compound	symmetry	case	theory	remark	surface energy [J m-2]
BiRu$_{2}$O$_{6}$	P$\bar{3}$1m	(10$\bar{1}$1) surface	r²SCAN	-	0.83
TaNb$_{4}$Ge$_{3}$	I4/mcm	(4 1 1) surface	r²SCAN	-	2.18
SrPdIn$_{2}$	Cmcm	(1 1 2) surface	r2SCAN+rVV10	-	0.95
Sb$_{2}$AsTe	R$\bar{3}$m	(11$\bar{2}$6) surface	r2SCAN+rVV10	-	0.34
ordered HgSe$_{0.75}$S$_{0.25}$	Pmn2$_{1}$	(1 0 0) surface	r2SCAN+rVV10	-	0.26
Mn$_{2}$Fe$_{3}$Al$_{4}$	P$\bar{3}$m1	(0001) surface	r²SCAN	-	1.86
SrLa$_{2}$Te$_{4}$	I$\bar{4}$2d	(2 1 1) surface	r²SCAN	-	0.51
ErNiSn$_{4}$	Cmmm	(0 6 1) surface, no spin	r²SCAN	perhaps lowered by a distortion	0.77